Calculated properties

At the r2SCAN meta-GGA level, SiO$_{2}$/Si(001):As_Si, interface site, rough model (1.69×10¹⁴ cm⁻²) (remark: another sort of site lies lower; a nearly equal site gives another shift; includes band bending; an idealized interface; this method failed its lab check) shows a potential step from the dopant (rise of SiO2's bands against Si's) of -0.42 eV.